Calculated properties

PbHgTe2 (P3m1)
functional: DFT-LDA
remark: doubtful: the gap is so narrow that the bands may be inverted
hole mass (harmonic mean over directions): 0.368 m_e

SrPbZr2O6 (Pmm2)
functional: DFT (PBEsol)
remark: doubtful
hole mass (harmonic mean over directions): 1.849 m_e

Rb6BiAs (P4/mmm), at 4.5 GPa
functional: PBE+D3(BJ)
remark: doubtful
hole mass (harmonic mean over directions): 0.795 m_e

Al2PAs (P3m1), +1% [0001] uniaxial strain
functional: r2SCAN+D3(BJ)
hole mass (harmonic mean over directions): 0.389 m_e

ScGa4Al3N8 (Pm), uniaxial strain ∥ [100]: -3%, transverse dimensions constant
functional: mBJ
hole mass (harmonic mean over directions): 0.842 m_e

CaB2SnO6 (R-3), at 8 GPa
functional: AM05
remark: doubtful
hole mass (harmonic mean over directions): 2.574 m_e

Ba2ZrSnO6 (P4/mmm), under biaxial strain of +1% in the (001) plane, other dimensions fixed
functional: DFT (PBEsol)
remark: doubtful
hole mass (harmonic mean over directions): 1.162 m_e

In2AlN3 (Immm)
functional: DFT (r2SCAN)
hole mass (harmonic mean over directions): 0.541 m_e
shear modulus (Hill average): 124.8 GPa
Young's modulus (Hill average): 311.6 GPa
Poisson's ratio (Hill average): 0.249
longitudinal speed of sound in a polycrystal: 7.126 km/s

GdB3O6 (C2/c)
functional: DFT (PBEsol)
hole mass (harmonic mean over directions): 2.017 m_e
largest spin moment on one atom: 6.796 μB

BAl3N4 (Cm)
functional: DFT (PBEsol)
hole mass (harmonic mean over directions): 0.796 m_e

ZrGeSiO6 (P2)
functional: DFT (PBEsol)
remark: doubtful
hole mass (harmonic mean over directions): 2.442 m_e

In2AlP2As (P3m1)
functional: DFT (PBE)
hole mass (harmonic mean over directions): 0.123 m_e